{"compound": "V₂LiNaO₆", "space_group": "C2/c", "method": "hybrid DFT (HSE06)", "calculated lowest direct bandgap [eV]": 4.73}
{"compound": "BiNaTe₂", "space_group": "R3̄m", "method": "hybrid DFT (HSE06)", "calculated lowest direct bandgap [eV]": 1.90, "mass density [g/cm^3]": 6.17, "E_hull (compound itself excluded from the hull) [meV/atom]": -49}